Simulation summary

r2SCAN+D3(BJ) predicts that CuF3 (C2/m) has a unit-cell parameter a of 4.997 Å, a b of 8.643 Å, a mass density of 4.166 g/cm3, a mean NN distance of 1.896 Å, an angle between the a and c axes of the conventional cell of 110.2 ° and a shortest Cu–X distance (X in the first shell) of 1.895 Å.